DFT results

| Crystal | Symmetry | System | Method | Remark | Result |
|---|---|---|---|---|---|
| HfSSe/SnS₂ heterobilayer (HfSSe on top, ordered S-Hf-Se from the bottom) under interlayer sliding from AbC AcB to AbC BaC stacking | - | bottom-up stacking notation, uppercase anions, strained into a commensurate 1×1 cell | optB86b-vdW | not checked against measurements | in-plane lattice constant 3.669 angstrom; change in the electrostatic potential jump, upper minus lower vacuum -44.7 mV; 2D switchable OOP polarization (half the absolute change in dipole moment per area) 0.198 pC/m |
| interstitial Cl in amorphous In-Ga-Zn oxide (In:Ga:Zn = 1:1:4) | - | at a site where it rests at charge -1 as a chloride ion, with Cl bonded to Zn at 2.43 Å, In at 2.57 Å, Zn at 2.77 Å, Fermi level at the conduction band minimum, against ½Cl2 | HISS | a learned potential made the glass; not checked against measurements; one site in one model; includes a lasting rearrangement of the glass | ΔEf (charge -1) -2.21 eV |
| adsorbate-free Rh (111) facet | - | surface Rh atom (bonded to 9 Rh, and to Ta of the adsorbate; 0.1 Å above the adsorbate-free surface's top heavy atom) beside the adsorbed product of the step TaCl5 → TaCl4* + Cl*, adsorbed at a surface density of 1.01 × 10¹⁴ per cm² | RPBE ΔSCF on r²SCAN+rVV10 geometries | its lab check passed, but had no case like this; the product may have lower forms | Rh 3d5/2 binding energy (referenced to the Fermi level, calibrated to one measured line) 307.33 eV; Rh 3d5/2 BE shift from the substrate signal 0.11 eV |
| β-Ga₂O₃ | C2/m, #12 | Fe interstitial defect, defect conc. 1E20/cm3, q = +3, 5 unpaired e⁻, directional avg., excl. free-carrier scattering | HSE06 (partly with r²SCAN force constants) + T-matrix and Boltzmann transport | the same calculation in r2SCAN missed its lab check on dopants that give free carriers; the defect's scattering is probably a little low; leaves out scattering by the defect's spin or reorientation; rough, as a distortion around the defect is nearly unstable | lattice contribution to the thermal conductivity at 200 K 14.9 W m⁻¹ K⁻¹; lattice contribution to the thermal conductivity at 400 K 8.41 W m⁻¹ K⁻¹; lattice contribution to the thermal conductivity at 600 K 6.07 W m⁻¹ K⁻¹ |
| amorphous InGaZnO₄ (quenching rate = 270 K/ps) with one O atom replaced by F | - | - | HSE06 (relaxed in HSE06) | a learned potential made the glass; not checked against measurements; the sites that gave a value needn't be typical | standard deviation over sites of the Fermi level, counted upwards from the conduction band minimum, at which the ion takes two electrons and parts into a neutral O vacancy and a distant ion (charge +1) 0.20 eV |
| CH₂CH* → C₂H₂* + H* on Si-terminated HfSi(210) (b < c < a) | - | - | optB88-vdW//rev-vdW-DF2 | not checked against measurements | reaction energy with each species adsorbed separately 0.31 eV |
| surface reaction TiCl₄* → TiCl₃* + Cl* on aluminum-terminated Al₃Ti(110) precovered with 3.6 CH₃CH(CH₂)CH₃/nm² | - | cell cross-section 1.4 nm^2 | harmonic transition-state theory on rev-vdW-DF2 | this method missed its lab check on clean surfaces' barriers; the layer rearranges into a higher form than its reference, and a lower one may exist; getting through the layer probably has a higher barrier; may be too fast, as any rise to the separated fragments isn't counted | log₁₀ of the forward rate constant kf (s⁻¹) at 200 °C 0.4; log₁₀ of the forward rate constant kf (s⁻¹) at 300 °C 2.1; log₁₀ of the forward rate constant kf (s⁻¹) at 400 °C 3.3; log10 of the reactive sticking coefficient at 300 °C, neglecting site blocking by the layer -8.7 |
| Re(0001) (clean surface) | - | ordered monolayer of the amine C4H11N (R-NH2 → RNH2*, R = butyl), 3.81 molecules/nm², 1 per cell | rev-vdW-DF2 | this kind of calculation missed its lab check; such changes were mostly too negative | work function shift ΔΦ on coating -2.68 eV |
| In-Ga-Zn oxide (amorphous, 2:3:1 metal atomic ratio) | - | O atom (bonded to 2 In and 1 Ga at 1.84 to 2.25 Å), no defects, quench #6 | r²SCAN | such values missed their lab check; a learned potential made the glass | ¹⁷O quadrupole coupling C_Q (eQV_zz/h) 4.45 MHz; quadrupole asymmetry parameter η 0.89 |
| amorphous In-Ga-Zn oxide (In:Ga:Zn = 2:1:2) | - | O atom (bonded to 2 In and 1 Zn; 2.73 Å from the defect) at an O vacancy holding two H (charge 0; as two H on metals; the missing O was bonded to 3 In and 1 Zn; nearest metals In at 2.0 Å, Zn at 2.1 Å, In at 2.2 Å, In at 2.3 Å and Zn at 3.6 Å) | r²SCAN | not checked against measurements; a learned potential made the glass; with the core hole its sign may differ | O 1s binding energy shift in the initial-state approximation, relative to the O mean in the pristine film -0.35 eV; initial-state O 1s core-level shift (CLS) from the same atom's binding energy in the pristine structure -0.05 eV |
| rutile O₂Ti | - | Os substituting for Ti, charge +2, spin 1, about C2h symmetry, nucleus: O with 1 Os at 1.90 Å and 2 Ti at 2.07 Å, 1.9 Å from the atom with the most spin, mean of 2 alike | HSE | - | principal component of A(¹⁷O) with the smallest absolute value 4.16 MHz; intermediate-magnitude principal value of the ¹⁷O hyperfine tensor 6.24 MHz; ¹⁷O A-tensor eigenvalue of largest magnitude -12.6 MHz; A_iso^core(¹⁷O) 3.37 MHz |
| N₃Nb₄ | I4/mmm, #139 | diffusion of interstitial Os | optB86b-vdW on r²SCAN geometries | not checked against measurements | Em in the (001) plane 2.89 eV; upper bound on the 3D migration barrier 3.73 eV; solution energy at the highest saddle point, relative to bulk Os 8.99 eV |